Formula & Case & Method & Remark & Result \\
\hline
crystalline ScWN$_{2}$ in contact with a-ZrO$_{2}$, with 7 O/nm² at the interface & - & r2SCAN with HSE06 band edges & a learned potential made the glass; doubtful & Schottky barrier to the valence band 3.221 eV \\
InP(001)/Re$_{3}$B interface & - & r2SCAN & - & energy per unit interface area 1.31 J/m^2 \\
monoclinic TaAs$_{2}$(20-1)/tetragonal AgAlSe$_{2}$(110) interface & - & r2SCAN+rVV10 & this method failed a lab check: work of separation & work of separation per unit area 0.94 J/m^2 \\
Sb_Ge at the GaAs/Ge(001) heterointerface & 0.78×10¹⁴ cm⁻² & r2SCAN & - & segregation energy relative to bulk germanium -0.07 eV \\